B1 CsI (ε_biax = +1.5% in the (001) plane) was studied in PBEsol, where its lowest ω_opt(Γ) (< 0 if imaginary) equals 54.22 1/cm. Within PBEsol, InAl3O6 (space group R3) is found to have a lowest ω_opt(Γ) (< 0 if imaginary) of 175.8 1/cm, a relative permittivity ε_r (electronic contribution, averaged over directions) of 3.701, a directionally averaged long-wavelength refractive index of 1.924 and an extraordinary minus ordinary refractive index of -0.027. Mg2RbAsSe (space group I-4m2, #119) (ε_biax = -1.5% in the (001) plane) was studied in PBE+D3(BJ), where its lowest ω_opt(Γ) (< 0 if imaginary) equals 27.90 1/cm. Within PET-OMat-S (machine-learned potential), L12 AgPt3 is found to have a lowest ω_opt(Γ) (< 0 if imaginary) of 109.7 1/cm. Within PBE+D4, epsilon-GaTe is found to have a lowest ω_opt(Γ) (< 0 if imaginary) of -50.75 1/cm. V2CuAuSe4 (space group P-6m2, #187) was studied in PET-OMat-S (machine-learned potential), where its lowest ω_opt(Γ) (< 0 if imaginary) equals 23.52 1/cm. Within PET-OMAD-S (machine-learned potential), TiZrBa2Se6 (space group P-3m1, #164) is found to have a lowest ω_opt(Γ) (< 0 if imaginary) of -36.99 1/cm. BiSbSe3 (space group R3m, #160) (ε_biax = +1% in the (0001) plane) was studied in PET-OMAD-S+D3(BJ) (machine-learned potential), where its lowest ω_opt(Γ) (< 0 if imaginary) equals 51.84 1/cm. Within PBEsol, HgSrBaAs2 (space group P3m1, #156) is found to have a lowest ω_opt(Γ) (< 0 if imaginary) of 56.28 1/cm. Within PBEsol, AuAgMg2 (space group Fm-3m) is found to have a lowest ω_opt(Γ) (< 0 if imaginary) of 78.85 1/cm. Within PBE, Ta6CN2 (space group P312, #149) is found to have a lowest ω_opt(Γ) (< 0 if imaginary) of 118.7 1/cm. SiGe3 (space group P-4m2, #115) (+3.6% (001) biaxial strain, out-of-plane dimension fixed) was studied in SevenNet-l3i5 (machine-learned potential), where its lowest ω_opt(Γ) (< 0 if imaginary) equals 104.8 1/cm.